DFT results

tetragonal STO (I4/mcm), Na-on-Sr substitution (NaSr), charge -1, atom: O with 2 Ti at 1.92 to 1.95 Å, 1 Na at 2.71 Å and 3 Sr at 2.73 to 2.84 Å, 2.7 Å from the defect by HSE06 ΔSCF on r2SCAN geometries (remark: such values missed their lab check) => oxygen 1s core-electron binding energy minus its value at the same site in the defect-free lattice 0.03 eV, O 1s binding energy minus its site-averaged value in the defect-free lattice 0.02 eV
bare Mo(110) slab, O atom (bonded to C, and to 2 Mo of the surface) of intact adsorbed COS, adsorbed at a surface density of 0.89 × 10¹⁴ per cm² by PBEsol ΔSCF on r2SCAN+rVV10 geometries (remark: not checked against measurements; partly dissociated, with a bond stretched by over 18%; at best metastable, as a reacted form is lower) => O 1s BE shift (after adding the work function of the surface without adsorbates, reference: O attached to C in COS vapor) -4.26 eV
Si0.5Ge0.5(100)-(2×1), with one Cl on each dimer atom, O atom (bonded to Ru, and to Si of the surface; one of 2 alike) of intact adsorbed RuO4, coverage 0.82 per nm² by r2SCAN ΔSCF on r2SCAN+rVV10 geometries (remark: not checked against measurements; one random arrangement of the alloy; at best metastable, as a reacted form is lower; a bond of the surface opens; less sure, as electrons probably drifted into a level that the hole pulls down) => O 1s XPS chemical shift referenced to the O atom bonded to Ru in the free RuO4 molecule -2.74 eV, screening contribution to the O 1s binding energy shift with respect to O bound to Ru in gaseous RuO4 -1.81 eV
α-cristobalite SiO2(101) with 4.9 Q³ silanols/nm², O atom (in C7H9O2Si; bonded to C and Si; accepting an H bond from O) of the adsorbed product of the step O-SiPh(OMe)2* + H2O → O-SiPh(OH)(OMe)* + MeOH (earlier: SiPh(OMe)3 binds at O-H and loses OMe as MeOH), adsorbed at a surface density of 0.61 × 10¹⁴ per cm² by r2SCAN ΔSCF on r2SCAN+rVV10 geometries (remark: not checked against measurements; the product may have lower forms) => core-level O 1s binding-energy shift (relative to O bonded to C and Si in gaseous SiPh(OMe)3) 0.21 eV